First-principles data

α-cristobalite SiO2(101) with 4.9 single silanols per nm², surface O atom (bonded to H and Si, and to Hf of the adsorbate; donating an H bond to O; level with the adsorbate-free surface's top heavy atom) beside the adsorbed product of the step O-HfCl3* + H2 → O-HfHCl2* + HCl (earlier: HfCl4 binds at O-H and loses Cl as HCl), coverage 0.61 per nm² by PBEsol ΔSCF on r²SCAN+rVV10 geometries (remark: its lab check passed, but had no case like this; the product may have lower forms) => core-level O 1s binding energy (from the vacuum level of the adsorbate-free surface, calibrated to one measured line) 539.27 eV, core-level O 1s binding-energy shift (relative to the substrate's own line) 1.33 eV